| formula | space group | functional | average Sr Bader charge [e] | average La Bader charge [e] | average Pt Bader charge [e] |
|---|---|---|---|---|---|
| Pt2LaSr3 | C2/m | r²SCAN | 1.11 | 1.30 | -2.32 |